Calculations on S₄Se₄Sn₃Zr (P3̄m1) with vdW-DF yield a formation enthalpy of -0.7 eV per atom. Calculations on FeS₄Ta (P6̄m2) (biaxial ε_∥ = +1.5%, (0001) plane) with PBE+D3(BJ) yield a lattice parameter a of 3.281 Å, a cell parameter along the c axis of 11.37 Å, a ρ_calc of 5.721 g/cc, an average nearest-neighbour interatomic distance of 2.376 Å, a min. Ta–1NN distance of 2.462 Å and a longest Ta bond length in the first coordination shell of 2.462 Å. With SCAN, we obtain for Li₂GeS₃ (lithium metathiogermanate) (Cc) (strained +3.38% in shear between [001] and [010]) (remark: doubtful) a m_e* of 1.35 m_0. Calculations on PbSi5Ge6 (Cm) with LAK (remark: doubtful: it includes the strain energy of another functional's geometry) yield a formation enthalpy of 0.1 eV per atom. Calculations on Pb₃SeTe₂ (C2/m) (C2/m ordering) with DFT-PBE (remark: doubtful: it includes the strain energy of another functional's geometry) yield a formation enthalpy of -0.4 eV per atom. With rev-vdW-DF2, we obtain for BiPbSbSe₄ (R3m) an average volume per atom of 29 A^3/atom. With DFT-PBE, we obtain for CN₂Nb₂Ti (I4mm) (+0.8% strain applied along the [001] axis) a mean density of states in a window of roughly ±0.2 eV centred on E_F of 0.412 states/eV per atom, a strain energy per atom of 1.091 meV atom⁻¹ and a uniaxial stress (tension positive) of 4.055 GPa. Calculations on rock-salt lanthanum monosulfide (Fm3̄m) with SCAN yield a mean density of states in a window of roughly ±0.2 eV centred on E_F of 0.537 states/eV per atom and a ⟨v_F⟩ of 7.473 10⁵ m/s.